First-principles data

Mg2HgZnS4(11-20) (P3m1), thickness t = 4.0 Å by HSEsol -> ionization potential 6.92 eV
Heusler TiCo2Al (Fm-3m), Cr substituting for Ti, 1 in 8 by r²SCAN -> substitution energy 1.47 eV
Rb3AuI2 (I4/mmm) by PBEsol -> formation energy -1.10 eV per atom
α-iron disilicide, Bi_Si defect, substituted fraction x = 1/16 by r2SCAN+rVV10 -> substitution energy 3.44 eV
BaAl2S4 (barium aluminum sulfide) (P4/nbm), (100)-oriented surface, thickness t = 11.5 Å by HISS+SOC -> computed smallest direct gap 4.928 eV [expt.: bulk BaAl2S4 (cubic, Pa-3): band gap 4.1 eV]
WMo2Ru3 (P-6m2) by PET-OMat-S (machine-learned potential) -> shear modulus (Hill average) 86.59 GPa, Young's modulus (Hill average) 233.8 GPa, elastic constant C11 358.9 GPa, elastic constant C12 218.4 GPa, elastic constant C13 193.4 GPa, elastic constant C33 411.6 GPa
BaSr3Zr4O12 (Pm), Nb_Zr defect (site 1 of 2), substituted fraction x = 1/8 by r²SCAN -> lattice constant a 5.830 Å, lattice constant b 8.255 Å, lattice constant c 5.837 Å, mean distance from the doped site to its 6 nearest neighbours 2.036 Å, change in volume per atom -0.726 %
Fe2HfF8(110) (I-42m), thickness t = 3.5 Å by HSE06 -> surface energy 0.74 J/m²
SrPtZn, (10-10) film, about 12 Å thick (on the ordered crystal's own axes), with Ba for the outermost Sr by HSE06 -> computed band gap 0.00 eV
PdPt5Cu4 (P2/m) by PBEsol -> density 16.21 g/cm³, mean distance to the nearest neighbour 2.580 Å, lattice constant a 4.682 Å, lattice constant b 2.696 Å, lattice constant c 10.96 Å, β of the conventional cell 98.33 °
Cd3Hg2STe4 (R3m) by Stillinger-Weber (force field) -> elastic constant C44 17.79 GPa, Poisson's ratio (Hill average) 0.312, longitudinal speed of sound in a polycrystal 3.293 km/s, transverse speed of sound in a polycrystal 1.720 km/s, elastic Debye temperature 180.6 K
Y8GaSe4S3 (R-3m), I_Se defect (site 2 of 2), substituted fraction x = 1/8 by MS0 -> density of states within about 0.4 eV of the Fermi level 0.348 states/eV per atom
HfMoSb4 (Cm) by vdW-DF3-opt1 (remark: doubtful: it includes the strain energy of another functional's geometry) -> formation energy -0.22 eV per atom
CaSb (P63/mmc), V_Sb^0 defect, 32-atom host supercell, Sb-rich regime by WC (remark: doubtful) -> formation energy 0.95 eV
Fe6Ga2Al(100) (C2/m), thickness t = 7.9 Å by r2SCAN+rVV10 (remark: doubtful: the cells may differ in a second way, such as a distortion that only some of them made, so their differences needn't come from the stated change) -> work function 3.86 eV
SrTa4O11 (P6322), Au substituting for Ta (site 1 of 2), 1 in 8 by PBEsol -> substitution energy 11.53 eV
TiIrGe(11-20) (P-6m2), thickness t = 10.6 Å by HSE06 -> work function 4.64 eV
Ti3Fe5RuSiGe2 (Cm) by HSE06 -> elastic Debye temperature 657.7 K
CuAsF5 (C2/c), O substituting for F (next to 1 As), 1 in 20 by HSE06+D3(BJ) (remark: not the ground state; doubtful) -> computed widest gap near the Fermi level 1.828 eV
Ba6Sr2Pd(111) (Fm-3m), thickness t = 14.4 Å by PBEsol -> work function 2.44 eV
6H-Ba3SrTa2O9, V_Ta^0 defect, 30-atom host supercell, chemical potentials taken from the elemental phases by SevenNet-0 (machine-learned potential) (remark: doubtful: the cell, or its vacuum, may be too small for this result) -> formation energy 15.59 eV
Sc3AuIn2 (P4/mmm) by r²SCAN -> volume 21.5 Å³ per atom
pyrite-type palladium diselenide by vdW-DF3-opt2 -> density of states within about 0.4 eV of the Fermi level 0.582 states/eV per atom
PbSnO3 (lead metastannate) (R-3), Sb_Sn defect, substituted fraction x = 1/8 by r²SCAN -> lattice constant a 5.444 Å, lattice constant c 20.03 Å, mean distance from the doped site to its 6 nearest neighbours 2.054 Å, change in volume per atom -1.526 %
InB5P3As3 (Cm), Si_As defect (next to 3 B and 1 In), substituted fraction x = 1/9 by r²SCAN -> lattice constant a 11.46 Å, lattice constant b 3.350 Å, lattice constant c 9.999 Å, mean distance from the doped site to its 4 nearest neighbours 2.181 Å, change in volume per atom -0.708 %
FeCo5Al6 (Cmmm), (010) surface, 12.0 Å film by HISS -> density of states within about 0.2 eV of the Fermi level 0.210 states/eV per atom
TaNbN2 (P321), Ta_Nb^0 defect (6-fold site), calculated in a cell of 36 atoms by HISS -> density of states within about 0.4 eV of the Fermi level 0.074 states/eV per atom
BeGeN2, (110) slab, slab thickness of about 7 Å, indexed in the ordered cell, Be atoms nearest the surface replaced with Ca by HISS+SOC -> electron affinity 1.16 eV
CuNiAl4Ru4 (P4/m) by r²SCAN -> formation energy -0.50 eV per atom
CdI2-type SiS2 (P-3m1), Ni substituting for Si, 1 in 9 by r2SCAN+rVV10 -> lattice constant a 3.274 Å, lattice constant c 5.848 Å, mean distance from the doped site to its 6 nearest neighbours 2.275 Å, change in volume per atom -0.841 %
FeAl (iron monoaluminide) (Pm-3m), Ir_Al defect, substituted fraction x = 1/16 by SevenNet-l3i5 (machine-learned potential) -> substitution energy 1.13 eV
gamma-zirconium monohydride (P42/mmc) by LDA (remark: doubtful) -> mean Fermi velocity 3.238 10⁵ m/s